DFT results

Within r²SCAN, orthorhombic Fe3Co9Si4 (space group Cmmm) is found to have a calculated band-gap energy of 0.00 eV. Within r²SCAN, hexagonal MgNb2N3 (space group P6322) is found to have a bulk elastic modulus of 277 GPa. Within r²SCAN+rVV10, the (011) surface plane of orthorhombic CdInGaSnP4 (space group P222) (remark: may be polar) is found to have a surface energy σ of 0.90 J/m². Within r²SCAN+rVV10, monoclinic HgCd3Ga4As4S4 (space group Pm) is found to have a mean atomic volume of 23.7 Å3/atom. Within r²SCAN, gamma-magnesium orthogermanate (temperature: 150) is found to have a maximum directional lattice thermal conductivity at 150 K from the Boltzmann transport equation with r2SCAN of 104.27 W/m·K, an isotopically pure average lattice thermal conductivity at 150 K (r2SCAN, BTE) of 115.96 W/m·K, a four-phonon scattering fraction for heat-carrying modes at 150 K from the Boltzmann transport equation with r2SCAN of 0.6 %, a mean free path above which phonons carry half of the heat at 150 K (Boltzmann transport, r²SCAN) of 543.6 nm, an a-axis lattice thermal conductivity at 150 K (r2SCAN, phonon BTE) of 104.27 W/m·K and a b-axis lattice thermal conductivity at 150 K from the Boltzmann transport equation with r2SCAN of 104.27 W/m·K. Within perturbation theory (r²SCAN+U), KTl3Cu4O4 (space group C2) (temperature: 300, bands: hse06, carriers: holes, doping: 19) is found to have a high-frequency dielectric constant used as input to AMSET of 6.2. Zn2GeTe4 (space group I-4) was studied in r²SCAN+rVV10, where its shear modulus equals 23 GPa and its Young's modulus (Y) equals 57 GPa. Within r²SCAN+U, monoclinic Nd3Ni2Ta3O14 (space group C2) (remark: 4f moments left out) is found to have a site magnetic moment (max.) of 1.72 μ_B, a J_s of 0.00 T and an energy gain of the FM state over the most stable alternative spin configuration of -2 meV per magnetic atom. monoclinic Ca4MgAl10C10 (space group C2/m) (wavelength: 405, thickness: 400, diameter: 20, bias: 0.8, gap: HSE06, bands: semilocal) was studied in a photodiode's simulation (drift-diffusion, with HSE06's gap and AMSET on r²SCAN's bands), where its photodiode cut-off frequency equals 19.10 GHz, its QE at 405 nm equals 97 %, its bandwidth × quantum efficiency equals 18.49 GHz and its J_sat equals 6704.4 A/cm². tetragonal LuZrHgTl5 (space group P4/mmm) (spin-orbit: if heavy) was studied in Eliashberg theory (on r²SCAN's linear response, with PBEsol's spin-orbit correction), where its ξ_clean (r²SCAN, incl. spin-orbit coupling correction, if any) equals 153 nm, its r2SCAN Fermi-surface spread of the superconducting gap Δ_k, including any spin-orbit correction equals 27 % and its electron–phonon coupling constant times mean square phonon energy equals 51 meV². Nd2BeO4 (space group P21/c) was studied in HSE (remark: 4f levels left out), where its calculated band-gap energy equals 5.53 eV. monoclinic PtSi2As2 (space group P21/c) was studied in r²SCAN+rVV10, where its mean atomic volume equals 18.2 Å3/atom. hexagonal Ca4ZnAl2Si3Te2 (space group P63/mmc) (temperature: 300) was studied in Boltzmann equation in r²SCAN, where its mean fractional phonon linewidth ⟨Γ/ω⟩ at T = 300 K from r²SCAN equals 1.0 % and its fractional contribution of intermode tunnelling to κ_ph at T = 300 K from the phonon Boltzmann equation in r2SCAN equals 4.07 %. monoclinic trifluorosulfonium tetrafluoroborate (space group P21/m) was studied in BSE on r²SCAN, where its linear dichroism at the S 1s absorption edge equals 2.15 Mb and its E_CBM − E_peak for the first S K-edge XANES peak (BSE) equals 7.6 eV. monoclinic AgAlSeS (space group Cc) was studied in full matrix elements in PBEsol, on HSE06's bands, where its hole mobility μ_h (full matrix elements) equals 14 cm2/V·s. Within Boltzmann equation in the hybrid HSE06, cubic Cu3Sn2Si3P6 (space group I-43m) (temperature: 300) is found to have a mean phonon Γ/ω (HSE06, 300 K) of 2.3 %. Mo2Si2O7 (space group C2/m) was studied in a learned potential, at 300 K with vibrations, on a structure that the potential relaxed and DFT didn't, where its vibrationally corrected equilibrium volume at 300 K (machine learning interatomic potential) equals 11.59 Å3/atom. orthorhombic Ge3SiO8 (space group Cmmm) was studied in HSEsol, where its ΔE_f equals -2.08 eV/atom. monoclinic Tb3O4F (space group C2/m) was studied in r²SCAN, where its mean atomic volume equals 13.7 Å3/atom. CoAl(BO3)2 (space group P2/c) was studied in Slack's formula on r²SCAN's elastic constants, where its Slack-model lattice thermal conductivity κ_L at 300 K equals 30.0 W/m·K. Within r²SCAN, hexagonal SrNiH3 (space group P63/mmc) is found to have a mean atomic volume of 11.0 Å3/atom. Within Meep, on r²SCAN with the gap of HSE06, orthorhombic Co2Fe4TeSe5 (space group Pmm2) is found to have a wire-grid PER at 193 nm of 43.0 dB and a WGP transmission T (λ = 193 nm) of 29 %. Within r²SCAN with independent particles and HSE06's gap, where absorption reaches 1 per μm, monoclinic Zn4Sn2SeS3Cl8 (space group P2/c) (gap: HSE06, wavelength: 589, thickness: 500) (remark: by direct transitions alone, 0.40 eV above the indirect gap) is found to have a photon energy at α = 1 × 10⁴ cm⁻¹ of 2.66 eV. Within r²SCAN+rVV10, the (101) surface plane of orthorhombic CuPt3O4 (space group Cmmm) is found to have a surface energy σ of 1.69 J/m². The (121) surface plane of forsterite (dimagnesium silicate) was studied in r²SCAN+rVV10, where its surface energy σ equals 1.71 J/m². Within r²SCAN+rVV10, tetragonal Hg3Zn3Se2S4 (space group P-4m2) is found to have a bulk elastic modulus of 67 GPa. The (210) surface plane of cubic triiron silicide (space group Pm-3n) was studied in r²SCAN, where its surface energy σ equals 2.22 J/m². The (110) surface plane of cubic samarium zirconate (space group Fd-3m) was studied in r²SCAN, where its surface energy σ equals 1.40 J/m². Within r²SCAN+rVV10, the (100) surface plane of monoclinic PSe (space group P21/c) is found to have a surface energy σ of 0.13 J/m². Ba3Ir2O9 (space group P63/mmc) was studied in HSE, where its calculated band-gap energy equals 2.19 eV. tetragonal LiBTe2 (space group I-42d) (temperature: 300) was studied in r²SCAN+rVV10, where its c-axis κ_lat at 300 K from first-principles Boltzmann transport (r²SCAN) equals 7.70 W/m·K. Within r²SCAN+U, monoclinic NaFePtO4 (space group P21/c) is found to have a calculated band-gap energy of 1.60 eV.